Simulation summary

r²SCAN, from the optical spectrum run on Cr3SiB4 (space group Pmmm) finished: plasma energy of the free electrons = 2.55 eV
r²SCAN, from the optical spectrum run on TiHf4N4 (space group I4/m) finished: plasma energy of the free electrons = 3.68 eV